## wurtzite-derived BeSiN2
an optimally tuned hybrid results
calculated bandgap: 7.4 eV

## Mn3RhH (P-4m2)
r2SCAN results
maximum local magnetic moment: 3.41 μ_B
Js: 0.00 T
absolute spin polarisation at the Fermi level: 0.00 %
min(E_non-FM) − EFM: -303 meV per magnetic atom

## CoRhS3 (R-3), (01-15)-oriented surface, no spin
r2SCAN results
surface energy γ: 1.1 J m⁻²

## Cd3Cr9TeS15 (P1)
HSE06 results
calculated bandgap: 1.0 eV

## Ba6AuScHf2Ti2O18 (I4/mmm)
HSE06 results
calculated bandgap: 2.5 eV

## Ca3Zn2O5 (Pmn21)
r2SCAN results
heat of formation: -2.6 eV/atom

## SrIn2GeO6 (Ibca)
r2SCAN results
heat of formation: -2.1 eV/atom

## Ti2Mo3Al5 (Pmmm)
r2SCAN results
maximum local magnetic moment: 0.55 μ_B
Js: 0.00 T
absolute spin polarisation at the Fermi level: 0.00 %
min(E_non-FM) − EFM: -18 meV per magnetic atom